{"formula": "monoclinic ZnSrHg2O4", "sg": "P2/m", "xc": "r2SCAN+D3(BJ)", "energy of mixing ΔE_mix (reference states: HgZnO2 and HgSrO2, both in space group R-3m) [meV atom⁻¹]": 77.42}
{"formula": "rhombohedral ZnSr3Hg4O8", "sg": "R-3m", "xc": "MACE-MPA-0+D3(BJ) (machine-learned potential)", "energy of mixing ΔE_mix (reference states: HgZnO2 and HgSrO2, both in space group R-3m) [meV atom⁻¹]": 63.45}